Computed values

| Crystal | Space group | System | Method | Remark | Relaxation energy (charge -1, from the geometry of charge -2) [eV] |
|---|---|---|---|---|---|
| monoclinic HfO2 | P21/c | Cu on Hf's site, net spin 2 μB at charge -1 and 1 μB at charge -2, in a metastable form at charge -1 | DFT (r2SCAN) | from an extrapolated curve; such values missed their lab check | 1.36 |